DFT results

triclinic C15H10BrFO3S (P-1) by r²SCAN+rVV10 → unsigned quadrupole coupling constant (QCC) of Br 556 MHz, max. NQR freq. (Br) 278 MHz, electric field gradient V_zz at F 27.3 ×10²¹ V/m², asymmetry parameter of the electric field gradient at F 0.22
orthorhombic LuSc2Pd4Si4 (Immm) by r2SCAN → unsigned quadrupole coupling constant (QCC) of Sc 5.16 MHz, max. NQR freq. (Sc) 1.07 MHz, electric field gradient V_zz at Pd -4.69 ×10²¹ V/m², asymmetry parameter of the electric field gradient at Pd 0.08, unsigned quadrupole coupling constant (QCC) of Pd 74.8 MHz, max. NQR freq. (Pd) 22.4 MHz
monoclinic K2PtH2F8 (P2_1/c) by r2SCAN → unsigned quadrupole coupling constant (QCC) of H 0.222 MHz, max. NQR freq. (H) 0.168 MHz
tetragonal LaCoB (P4/nmm) by r²SCAN+rVV10 → unsigned quadrupole coupling constant (QCC) of Co 12.9 MHz, max. NQR freq. (Co) 2.77 MHz, electric field gradient V_zz at B 0.56 ×10²¹ V/m², asymmetry parameter of the electric field gradient at B 0.00, unsigned quadrupole coupling constant (QCC) of B 0.551 MHz, max. NQR freq. (B) 0.276 MHz
ScZrS3 (P-6c2) by r2SCAN → unsigned quadrupole coupling constant (QCC) of Zr 41.8 MHz, max. NQR freq. (Zr) 12.5 MHz, electric field gradient V_zz at S -2.17 ×10²¹ V/m², asymmetry parameter of the electric field gradient at S 0.08, unsigned quadrupole coupling constant (QCC) of S 3.64 MHz, max. NQR freq. (S) 1.82 MHz
SrNi3(CO3)4 (R32) by r²SCAN+U → unsigned quadrupole coupling constant (QCC) of Ni 4.27 MHz, max. NQR freq. (Ni) 2.13 MHz
tetragonal BaLa2Cr2O7 (I4/mmm) by r²SCAN+U → unsigned quadrupole coupling constant (QCC) of La 66.1 MHz, max. NQR freq. (La) 14.2 MHz, electric field gradient V_zz at Cr 1.80 ×10²¹ V/m², asymmetry parameter of the electric field gradient at Cr 0.00, unsigned quadrupole coupling constant (QCC) of Cr 6.53 MHz, max. NQR freq. (Cr) 3.26 MHz
orthorhombic CoTa2Se5 (Cmcm) by r²SCAN+rVV10 → unsigned quadrupole coupling constant (QCC) of Ta 594 MHz, max. NQR freq. (Ta) 123 MHz
La2Ir3PdGe4 (P-4m2) by r2SCAN → unsigned quadrupole coupling constant (QCC) of Pd 94.9 MHz, max. NQR freq. (Pd) 28.5 MHz
trigonal LaHfNi2Si2 (P-3m1) by r2SCAN → unsigned quadrupole coupling constant (QCC) of Hf 583 MHz, max. NQR freq. (Hf) 125 MHz, electric field gradient V_zz at Ni 3.97 ×10²¹ V/m², asymmetry parameter of the electric field gradient at Ni 0.00, unsigned quadrupole coupling constant (QCC) of Ni 15.5 MHz, max. NQR freq. (Ni) 7.77 MHz
hexagonal TaV2B6 (P6/mmm) by r2SCAN → unsigned quadrupole coupling constant (QCC) of V 2.71 MHz, max. NQR freq. (V) 0.581 MHz, electric field gradient V_zz at B -0.31 ×10²¹ V/m², asymmetry parameter of the electric field gradient at B 0.38, unsigned quadrupole coupling constant (QCC) of B 0.306 MHz, max. NQR freq. (B) 0.157 MHz
NaPd2Ge2 (I4/mmm) by r2SCAN → unsigned quadrupole coupling constant (QCC) of Pd 41.4 MHz, max. NQR freq. (Pd) 12.4 MHz, electric field gradient V_zz at Ge 1.04 ×10²¹ V/m², asymmetry parameter of the electric field gradient at Ge 0.00, unsigned quadrupole coupling constant (QCC) of Ge 4.91 MHz, max. NQR freq. (Ge) 0.818 MHz
monoclinic Ga2TeSeS (Cc) by r²SCAN+rVV10 → unsigned quadrupole coupling constant (QCC) of S 17.9 MHz, max. NQR freq. (S) 9.06 MHz
tetragonal La5Ge2Bi (I4/mcm) by r2SCAN → unsigned quadrupole coupling constant (QCC) of Bi 13.6 MHz, max. NQR freq. (Bi) 2.27 MHz
Ba2Pd4CuSb3 (P-4m2) by r2SCAN → unsigned quadrupole coupling constant (QCC) of Cu 17.7 MHz, max. NQR freq. (Cu) 8.87 MHz
orthorhombic CsCuZnTe2 (Cmme) by r²SCAN+rVV10 → unsigned quadrupole coupling constant (QCC) of Cu 47.8 MHz, max. NQR freq. (Cu) 24.1 MHz, electric field gradient V_zz at Zn -0.73 ×10²¹ V/m², asymmetry parameter of the electric field gradient at Zn 0.64, unsigned quadrupole coupling constant (QCC) of Zn 2.15 MHz, max. NQR freq. (Zn) 0.603 MHz
Ca3Mg2Au3 (P63/mcm) by r2SCAN → unsigned quadrupole coupling constant (QCC) of Mg 2.36 MHz, max. NQR freq. (Mg) 0.707 MHz
monoclinic Ca2Mg2PuN4 (C2/m) by r2SCAN → unsigned quadrupole coupling constant (QCC) of Mg 10.7 MHz, max. NQR freq. (Mg) 3.08 MHz
monoclinic CoRuS4 (P2_1/c) by r2SCAN → unsigned quadrupole coupling constant (QCC) of Ru 37.0 MHz, max. NQR freq. (Ru) 9.99 MHz
Ca2ScPt3Ge4 (P-4m2) by r2SCAN → unsigned quadrupole coupling constant (QCC) of Sc 4.85 MHz, max. NQR freq. (Sc) 1.04 MHz
rhombohedral GdInTe2 (R-3m) by r²SCAN+rVV10 → unsigned quadrupole coupling constant (QCC) of In 15.8 MHz, max. NQR freq. (In) 2.63 MHz, electric field gradient V_zz at Te 5.05 ×10²¹ V/m², asymmetry parameter of the electric field gradient at Te 0.00
tetragonal BaSr2Mg2 (P4/mbm) by r2SCAN → unsigned quadrupole coupling constant (QCC) of Sr 19.0 MHz, max. NQR freq. (Sr) 3.01 MHz, electric field gradient V_zz at Mg -0.23 ×10²¹ V/m², asymmetry parameter of the electric field gradient at Mg 0.07, unsigned quadrupole coupling constant (QCC) of Mg 1.08 MHz, max. NQR freq. (Mg) 0.325 MHz
monoclinic C12H16K2MgN12O16 (C2/m) by r²SCAN+rVV10 → unsigned quadrupole coupling constant (QCC) of Mg 3.08 MHz, max. NQR freq. (Mg) 0.902 MHz
tetragonal Ti2CuAl (P4/mmm) by r2SCAN → unsigned quadrupole coupling constant (QCC) of Cu 19.9 MHz, max. NQR freq. (Cu) 9.97 MHz, electric field gradient V_zz at Al -2.17 ×10²¹ V/m², asymmetry parameter of the electric field gradient at Al 0.09, unsigned quadrupole coupling constant (QCC) of Al 7.69 MHz, max. NQR freq. (Al) 2.30 MHz